Computed values

reaction Ni(EtCp)* → Ni* + (EtCp)* on Ni/Si-terminated NiSi(010) (axes b < a < c) by rev-vdW-DF2 (remark: this method missed its lab check) → forward activation barrier from the adsorbed reactant 0.83 eV
Ga vacancy near the HfO2/GaN(0001) interface, 1.6 Å inside GaN from its N-polar (000-1) interface with HfO2 (interface 2), bonded to 4 N by HSE06 hybrid DFT (remark: one site in one model) → total spin moment in charge state -3 0.00 μ_B, closest N–N distance across the vacancy at charge -3 3.11 Å
Co-substituted ZnO in the rocksalt structure (Co cation-site fraction 16.7%), fully relaxed Zn40Co8O48 supercell, one special quasi-random structure by HSE06 on r²SCAN+rVV10 geometries (remark: this method missed its lab check) → calculated E_gap (counting any defect levels) 2.32 eV
TaF5* → TaF4* + F* on Cl-precovered, Si-terminated TaSi2(10-12) (7.9 Cl/nm²), 1.53 nm² surface supercell by rev-vdW-DF2 (remark: this method missed its lab check on clean surfaces' barriers; the surface itself rearranges; counts from the reactant's rearranged layer; the top may be too high, as its layer is in a higher form than the reactant's; may include a further rebuilding of the surface; it binds differently on the clean surface) → ΔETS relative to the clean surface (gas-phase reference for both) 1.67 eV
amorphous Ga-Zn oxide (Ga:Zn = 5:1), O atom (bonded to 3 Ga; 3.00 Å from the defect) at an O vacancy with one H 4.0 Å away (charge +1; as H on metal; the missing O was bonded to 3 Ga; the metals nearest to the vacant site are Ga at 1.7 Å, Ga at 2.1 Å, Ga at 2.4 Å, Ga at 3.0 Å and Ga at 3.4 Å) by HSE06 on r²SCAN geometries (remark: such values missed their lab check; a learned potential made the glass; includes a lasting rearrangement of the glass) → oxygen-17 quadrupolar coupling C_Q 4.63 MHz
bare Rh(111), ordered monolayer of the alkyne C8H6 (R-C≡CH → RCC* + ½ H2, R = phenyl) by optB88-vdW on rev-vdW-DF2 geometries (remark: not checked against measurements; a small difference, which magnifies errors) → reaction energy per additional molecule as coverage goes from 3.22 to 4.02 nm⁻² (negative if favourable) -2.7 eV, reaction energy per additional molecule as coverage goes from 4.02 to 4.60 nm⁻² (negative if favourable) -0.9 eV
Ni(CH2CHCH2)Cp adsorbed on Al-terminated NiAl(100) by detailed balance with unit sticking on optB88-vdW//rev-vdW-DF2 (remark: the same calculation in rev-vdW-DF2 missed its lab check on binding energies) → lg(k_des/s⁻¹) at T = 200 °C -22.4, lg(k_des/s⁻¹) at T = 300 °C -15.2, lg(k_des/s⁻¹) at T = 400 °C -10.2
reactant-side complex (gas-phase ligand exchange, Nb(CH3)3Cl2 + Zn(C2H5)2 → Nb(C2H5)(CH3)2Cl2 + Zn(C2H5)(CH3)), 2S+1 = 1 by ωB97M-V//ωB97X-D3(BJ) (remark: not checked against measurements) → 298 K enthalpy referenced to the isolated reactants -22.2 kJ mol⁻¹
interstitial C near the interface of Al2O3 on 4H-SiC(0001), 0.5 Å into the amorphous Al2O3 from interface 2, the C face, (000-1), of 4H-SiC against Al2O3, bonded to 1 C + 3 Si at charge +2, bonded to 2 Al + 1 C + 1 Si at charge -4 by TASK (remark: one site in one model; a metastable level in HSE06; includes a wider rearrangement of the stack; involves a charge that breaks a bond of the interface's own; not converged with the cell's size; the same calculation in HSE06 missed its lab check) → (0/-1) charge transition level above the VBM of 4H-SiC 1.66 eV, (-1/-2) charge transition level above the VBM of 4H-SiC 0.32 eV
intermediate in the aqueous cleavage of the Si-O bond of Si(OH)3-OAs(OH)2 (a cluster model of arsenic-doped oxide) by water (helped by NH3), 3 further explicit waters, etchant at 1 mol/L, associative path; at this point: adduct by ωB97M-V/SMD//B3LYP-D4 → Wiberg bond index of the Si–O bond to the leaving group 0.53, charge of the central Si in Knizia's intrinsic atomic orbital scheme 1.84 e, IAO partial charge of the leaving oxygen atom -0.96 e
NbSi2 (P6_222, hexagonal), vacancy-mediated migration of scandium, Nb-site species + V_Nb pair, chemical-potential range cut off by elemental precipitation or spontaneous vacancies, stability against other compounds not imposed by RPBE on r²SCAN geometries (remark: the same calculation in r2SCAN missed its lab check; an upper bound; diffusion in real samples may be far faster) → activation energy of diffusion with equilibrium vacancies, Nb-rich 8.11 eV, activation energy of diffusion with equilibrium vacancies, Si-rich 6.53 eV
cleavage of the Zr–O bond by HF in water for the Zr(OH)3-OZr(OH)3 cluster model of ZrO2, 1 M etchant, 6 more waters treated explicitly, bond from the metal to the incoming group forms first by r²SCAN-D4/SMD//B3LYP-D4 (remark: this method missed its lab check; the vibrations don't confirm a saddle; includes the metal's uptake of water; the metal may hold too few waters; forms with a further bridge, which can be much lower, were left out) → ΔG(TS4) vs. separated reactants (Zr–O cleavage, 25 °C) -89.4 kJ mol⁻¹
a C dangling bond (backed by three Si) with As in place of the C near the interface of SiO2 on the polar faces of 4H-SiC, 1.0 Å into the 4H-SiC from interface 2, the C face, (000-1), of 4H-SiC against SiO2 by HSE06 hybrid DFT (remark: one site in one model) → total spin moment in charge state 0 0.00 μ_B, shortest bond length of the As atom, to Si, charge state 0 2.259 Å, intrinsic atomic orbital charge, As atom, q = 0 -0.24 e
amorphous In-Zn oxide (In:Zn = 1:1), In atom (bonded to 5 O and 1 H; to 6 O without the defect; 2.31 Å from the defect) at an O vacancy holding two H (charge +2; as one H on metal and a hydroxyl; the missing O was bonded to 3 In and 1 Zn; nearest metals Zn at 1.8 Å, In at 2.2 Å, In at 2.3 Å, In at 2.8 Å and In at 3.0 Å) by r2SCAN meta-GGA (remark: not checked against measurements; a learned potential made the glass; without the cell's charged background, about 0.2 eV higher per unit of positive charge; with the core hole its sign may differ) → In 1s binding energy shift in the initial-state approximation, relative to the In mean in the pristine film 0.48 eV, In 1s binding energy shift without final-state effects, relative to the same atom in the absence of the defect 0.50 eV
F diffusion along the Σ19 (116)[1-10] symmetric tilt grain boundary in bcc W by DFT (PBEsol) (remark: the same calculation in r2SCAN missed its lab check) → Em(F_W–V_W) along [1-10] 1.96 eV, Em(F_W–V_W) along [33-1] 3.37 eV, diffusion barrier of interstitial F along [1-10] 0.83 eV, diffusion barrier of interstitial F along [33-1] 3.21 eV
the gas-phase dissociation SiCl2(thf) → SiCl2 + THF, thf: tetrahydrofuran by CCSD(T)//ωB97X-D3(BJ) (remark: not checked against measurements) → energy required to break the bond at T = 0 K 0.82 eV
gaseous NI2, name: nitrogen diiodide by G0W0@ωB97X-D3(BJ)//ωB97X-D3(BJ) (remark: not checked against measurements) → ionization energy of occupied level 1, counted from the highest, degenerate levels grouped 9.3 eV, ionization energy of occupied level 2, counted from the highest, degenerate levels grouped 9.6 eV, ionization energy of occupied level 3, counted from the highest, degenerate levels grouped 9.8 eV, ionization energy of occupied level 4, counted from the highest, degenerate levels grouped 9.9 eV, ionization energy of occupied level 5, counted from the highest, degenerate levels grouped 10.5 eV, ionization energy of occupied level 6, counted from the highest, degenerate levels grouped 11.7 eV
fluorinated α-Al2O3(0001), θ(F) = 10.2 nm⁻², reaction Al* + F* + HBr(g) → AlBr* + HF(g) at a top Al atom (originally bonded to 3 F and 3 O), restructured surface, 1.37 nm² supercell by r²SCAN+rVV10 (remark: not checked against measurements; the surface has many rebuilt forms, and lower ones may exist) → ΔE of ligand uptake -0.04 eV
Ni3Si (Pm-3m, cubic), manganese substitutional on silicon, chemical potentials bounded by the elemental phases or spontaneous vacancy formation, competing compounds not considered by RPBE on r²SCAN geometries (remark: not checked against measurements) → heat of solution of bulk manganese at the Ni-rich limit -0.10 eV, heat of solution of bulk manganese at the Si-rich limit 1.60 eV
near-interface indium vacancy in the Al2O3/As-terminated In0.5Ga0.5As(001) stack, 8.4 Å into In0.5Ga0.5As from interface 2, lower As-terminated (001) In0.5Ga0.5As against Al2O3, site bonded to 4 As by HSE06 hybrid DFT (remark: one site in one model; the defect moves or rebonds away from this site; not converged with the cell's size; this method missed its lab check; includes rebonding) → mass-weighted displacement ΔQ between charge states +1 and -2 23.7 amu^½ Å
a-Ga-Zn-O (cation ratio Ga:Zn = 1:1), O atom (bonded to 3 Ga and 1 Zn; 3.72 Å from the defect) at an O vacancy holding two H (charge +2; as one H on metal and a hydroxyl; the missing O was bonded to 2 Ga and 1 Zn; nearest metals Ga at 1.7 Å, Ga at 1.9 Å, Zn at 2.3 Å, Zn at 2.7 Å and Ga at 3.4 Å) by HSE06 on r²SCAN geometries (remark: such values missed their lab check; a learned potential made the glass) → oxygen-17 quadrupolar coupling C_Q 4.05 MHz
Ir(111) (clean surface), Si atom (in a molecule with no bond to the surface; bonded to N and 3 C; one of 2 alike) of intact adsorbed SiMe3(NHSiMe3), adsorbate coverage of 0.98 per nm² by PBEsol ΔSCF on r²SCAN+rVV10 geometries (remark: not checked against measurements; at best metastable, as a reacted form is lower) → core-level Si 2p3/2 binding-energy shift (relative to Si bonded to N and 3 C in gaseous SiMe3(NHSiMe3), after adding the adsorbate-free surface's work function) -0.59 eV
amorphous In-Ga-Zn-O (In:Ga:Zn = 3:2:1), O atom (bonded to 3 In and 1 Ga; 3.06 Å from the defect) at an O vacancy holding one H (charge +1; as H on metal; the missing O was bonded to 1 In, 1 Ga and 2 Zn; nearest metals In at 2.0 Å, Zn at 2.1 Å, Zn at 2.3 Å, Ga at 2.5 Å and In at 3.6 Å) by LAK on r²SCAN geometries (remark: such values missed their lab check; a learned potential made the glass; includes a lasting rearrangement of the glass) → oxygen-17 quadrupolar coupling C_Q 2.86 MHz
gas-phase dissociation CoMe(CO)3 → CoMe(CO)2 + CO by CCSD(T)//ωB97X-D3(BJ) (remark: not checked against measurements; some of this molecule's thresholds have a large triples correction; a ground state's spin is unsure) → energy required to break the bond at T = 0 K 1.63 eV